First-principles data

parallel-plate capacitor of wurtzite-type Al0.67Sc0.33N(0001) with both Mo(110) plates grounded, 8 cation planes thick, ordered alloy with zigzag chains of the rarer cation, bcc Mo strained to fit the film, abrupt single-domain model, with 1/3 N added for each outermost cation at its top interface, polarized toward the top interface, at the interface that the polarization points away from by r2SCAN+rVV10 (remark: not checked against measurements) → 2D density of N(film)···Mo(electrode) close contacts 19.3 per nm², minimum N(film)–Mo(electrode) interatomic distance d_min 2.07 Å, mean interfacial bond length between film N and electrode Mo 2.33 Å, 2D density of Al(film)···Mo(electrode) close contacts 13.3 per nm², minimum Al(film)–Mo(electrode) interatomic distance d_min 2.66 Å, mean interfacial bond length between film Al and electrode Mo 2.92 Å